Computed values

Ni-doped Σ5 (310)[001] symmetric tilt grain boundary in fcc Rh, replacing Rh, 1.09 solute atoms per nm² by r2SCAN => nearest-neighbour Ni–Rh spacing (minimum) 2.39 angstrom, Bader charge on the nickel solute 0.21 e, change in grain boundary normal expansion with respect to the clean boundary -0.03 angstrom